Simulation summary

With PBE, we obtain for Nb3LiO8 (P21/c, #14) a static permittivity of 38. Measurements on it find a static permittivity of 34. With PBE, we obtain for chalcopyrite GaCuS2 (I-42d, #122) a static permittivity of 12. Measurements on it find a static permittivity of 7.6.